Calculated properties

Task: estimate the LAK on r2SCAN geometries result for an O atom (bonded to 1 In, 1 Ga and 1 Zn; 3.34 Å from the defect) at an O vacancy (charge +2; the missing O was bonded to 2 In and 2 Zn; nearest metals In at 2.0 Å, Zn at 2.5 Å, In at 2.6 Å, Zn at 3.1 Å and Zn at 3.3 Å) in amorphous InGaZnO4 of low density (5.53 g/cm³) (remark: such values missed their lab check; a learned potential made the glass; includes a lasting rearrangement of the glass).
Answer: C_Q(¹⁷O) -3.94 MHz

Task: estimate the optB88-vdW//r2SCAN+rVV10 result for the reaction [C4H12NSi]* + Ru(chd)(CO)3 → [C4H12NSi]Ru(chd)(CO)2* + CO (Ru(chd)(CO)3 = tricarbonyl(1,3-cyclohexadiene)ruthenium) at a full inhibitor layer of bis(dimethylamino)dimethylsilane (bound by SiMe2(NMe2)2 + H* → SiC4H12N* + C2H7N; 2.1 per nm²) on amorphous SiO2 with 4.1 OH per nm² (1.45 nm² cell) (remark: not checked against measurements; an unconfirmed saddle; one patch of a glass that a learned potential made; the slab has a lower form).
Answer: ETS relative to the separated reactants 1.02 eV and activation barrier relative to the adsorbed state 2.01 eV